DFT results

With DFT-PBEsol, we obtain for a (11-20)-oriented surface of MnFeNi2 in R3m, rhombohedral (3.7 Å film) a ⟨d_NN⟩ of 2.363 Å, a film thickness (nucleus to nucleus) of 2.955 Å and a min. internuclear distance of 2.277 Å.

With DFT (r2SCAN), we obtain for a neutral H interstitial in BaOsCoO6 in P312 (27-atom cell, from the pure elements) an energy of formation of -0.53 eV.

Calculations on a (100)-oriented surface of ThCrS3 in Pnma, orthorhombic (3.5 Å film) with DFT (r2SCAN) (remark: not the ground state) yield a largest on-site spin moment of 3.541 μB.

With rev-vdW-DF2, we obtain for the (100) surface of YFeB in P4/nmm (8.8 Å film) a DOS near E_F (about ±0.2 eV) of 0.912 states/eV per atom and a largest on-site spin moment of 0.000 μB.